DFT results

r2SCAN gives the (001) facet of InZrMg (Amm2, No. 38) an E_surf of 1.22 J/m2.